First-principles data

When gaseous SbOCl (name: chlorooxoantimony) is calculated with ωB97M-V without VV10//ωB97X-D3(BJ), the electric dipole moment is 3.89 D.
We ran scalar-relativistic r2SCAN on a pair of neutral Ga and Ta atoms in vacuum (sign convention: + for a positive Ta end, state: lowest found) and found that its permanent dipole moment (PDM) at R = 1.4 Å is 2.74 D, its permanent dipole moment (PDM) at R = 1.5 Å is 2.56 D, its permanent dipole moment (PDM) at R = 1.6 Å is 2.30 D, its permanent dipole moment (PDM) at R = 1.8 Å is 1.78 D, its permanent dipole moment (PDM) at R = 2 Å is 2.07 D and its permanent dipole moment (PDM) at R = 2.2 Å is 1.59 D.
We ran scalar-relativistic r2SCAN on a pair of neutral Ne and Ru atoms in vacuum (sign convention: + for a positive Ru end, state: lowest found) and found that its permanent dipole moment (PDM) at R = 0.5 Å is -0.51 D, its permanent dipole moment (PDM) at R = 0.6 Å is 0.12 D, its permanent dipole moment (PDM) at R = 0.7 Å is -0.67 D, its permanent dipole moment (PDM) at R = 0.8 Å is -2.06 D, its permanent dipole moment (PDM) at R = 0.9 Å is -3.09 D and its permanent dipole moment (PDM) at R = 1 Å is -3.40 D.
We ran ωB97X-D3(BJ) on gaseous Rh(HCOO)(CO)2 and found that its electric dipole moment is 0.24 D.
When a pair of neutral Rh and Pb atoms in vacuum (sign convention: + for a positive Pb end, state: lowest found) is calculated with scalar-relativistic r2SCAN, the permanent dipole moment (PDM) at R = 1.5 Å is 1.28 D, the permanent dipole moment (PDM) at R = 1.6 Å is 0.99 D, the permanent dipole moment (PDM) at R = 1.8 Å is 0.34 D, the permanent dipole moment (PDM) at R = 2 Å is 0.11 D, the permanent dipole moment (PDM) at R = 2.2 Å is 0.19 D and the permanent dipole moment (PDM) at R = 2.4 Å is 0.82 D.
When gaseous Hf(NHSiH2NHSiH2(cyclo[CHCHCHCHCH]))CpCl2 is calculated with ωB97X-D3(BJ), the electric dipole moment is 4.78 D.
We ran ωB97X-D3(BJ) on gaseous Hf(OSiH2OSiH2OSiH2OSiH2I)I3 and found that its electric dipole moment is 6.10 D.
We ran rev-vdW-DF2 on gaseous Ti(dme)Cl4 (from the crystal with space group I-42d, 4 formula units per primitive cell) and found that its electric dipole moment is 7.24 D, its average Ti-Cl bond distance is 2.257 Å and its average Ti-O bond distance is 2.286 Å.
When gaseous Ga(dmae)2Cl (from the crystal with space group Pna21, 4 formula units per primitive cell, an ordered model of a disordered crystal) is calculated with rev-vdW-DF2, the electric dipole moment is 2.59 D, the harmonic frequency of the softest vibrational mode is 46 cm^-1, the average Ga-Cl bond distance is 2.238 Å, the average Ga-O bond distance is 1.865 Å and the average Ga-N bond distance is 2.183 Å.
When gaseous Nb(acac)(OEt)4 (from the crystal with space group P21/c, 4 formula units per primitive cell, hypothetical packing copied from the Ta analogue) is calculated with rev-vdW-DF2, the electric dipole moment is 3.97 D and the average Nb-O bond distance is 1.998 Å.
We ran PBE0-D3(BJ) on gaseous TeCl(OtBu) and found that its molecular dipole moment is 2.52 D, its E_HOMO is -6.19 eV, its computed E_LUMO − E_HOMO is 4.13 eV, its zero point energy is 332.4 kJ/mol, its S°_298 is 412 J/(mol K) and its harmonic wavenumber of the strongest infrared band is 1201 cm^-1.
We ran scalar-relativistic r2SCAN on a pair of neutral Al and Pd atoms in vacuum (sign convention: + for a positive Pd end, state: lowest found) and found that its permanent dipole moment (PDM) at R = 1.8 Å is -0.30 D and its permanent dipole moment (PDM) at R = 2 Å is -0.20 D.